{"compound": "InSCl", "space_group": "R3m", "method": "DSH", "theoretical smallest direct gap [eV]": 4.018}
{"compound": "NaAgMgSnS₄", "space_group": "I-4", "method": "r²SCAN", "theoretical smallest direct gap [eV]": 1.654}
{"compound": "calcium bismuth zirconium oxide (CaBi₂ZrO₆)", "space_group": "R-3", "method": "HSE", "theoretical smallest direct gap [eV]": 3.874}
{"compound": "magnesium cadmium zinc telluride (MgCd₂Zn₅Te₈)", "space_group": "P3m1", "method": "SCAN0", "theoretical smallest direct gap [eV]": 2.712}